{"formula": "tetragonal Zr2Nb2Pd", "sg": "I4/mmm", "case": "(101)-oriented surface, 13.1 Å film", "xc": "MACE-MPA-0 (machine-learned potential)", "γ_surf [J m⁻²]": 2.0}
{"formula": "tetragonal BaAuIn2Ge", "sg": "I4mm", "case": "(100)-oriented surface, 7.0 Å film", "xc": "HSEsol", "remark": "doubtful: it includes the strain energy of another functional's geometry", "γ_surf [J m⁻²]": 0.8}
{"formula": "orthorhombic Mg2ZrIr3", "sg": "Cmmm", "case": "(010)-oriented surface, 20.1 Å film", "xc": "PET-OMAD-S (machine-learned potential)", "γ_surf [J m⁻²]": 2.2}
{"formula": "tetragonal Ru2RhPt", "sg": "P4mm", "case": "(110)-oriented surface, 3.8 Å film", "xc": "WC", "remark": "doubtful: it includes the strain energy of another functional's geometry", "γ_surf [J m⁻²]": 3.0}